DFT results

| Crystal | Method | Remark | Rate constant k(25 °C) per path for terrace hops [s⁻¹] | Rate constant k(100 °C) per path for terrace hops [s⁻¹] | Rate constant k(250 °C) per path for terrace hops [s⁻¹] | Rate constant k(400 °C) per path for terrace hops [s⁻¹] |
|---|---|---|---|---|---|---|
| single Cu adatom at a close-packed step on Cu(100) with Ru in every other edge site | transition-state theory on RPBE with PBEsol's prefactor | the same calculation in r2SCAN+rVV10 missed its lab check on barriers; the added element's arrangement is assumed | 8000 | 440000 | 4.3e+07 | 5.4e+08 |
| single Ir adatom at an A step (with a square microfacet) of Ru(0001) | transition-state theory on PBEsol | the same calculation in r2SCAN+rVV10 missed its lab check on barriers | 20 | 3500 | 1.2e+06 | 3.2e+07 |